Calculated properties

## step in which adsorbed MoO2Br2 and adsorbed H react to give adsorbed MoO2Br and adsorbed HBr on Mo(111)
harmonic transition-state theory on r2SCAN+rVV10//rev-vdW-DF2 results
remark: the same calculation in rev-vdW-DF2 missed its lab check on barriers; probably too high; no saddle, and the path may rise further
log10 of the forward rate constant in s⁻¹ at 200 °C, per site at unit coverages: -11.8
log10 of the forward rate constant in s⁻¹ at 300 °C, per site at unit coverages: -7.1
log10 of the forward rate constant in s⁻¹ at 400 °C, per site at unit coverages: -3.8
log10 of the reverse rate constant in s⁻¹ at 300 °C, per site at unit coverages: 10.8

## loss of one H atom from adsorbed CH3CH2C to the surface, forming CH3CHC* and H*, on Al-terminated Al3Ti(110)
harmonic transition-state theory on rev-vdW-DF2 results
remark: this method missed its lab check on barriers
base-10 logarithm of the forward reaction rate constant in s⁻¹ at 200 °C: 7.7
base-10 logarithm of the forward reaction rate constant in s⁻¹ at 300 °C: 8.5
base-10 logarithm of the forward reaction rate constant in s⁻¹ at 400 °C: 9.1
log10 of the reverse rate constant in s⁻¹ at 300 °C, per site at unit coverages: 10.1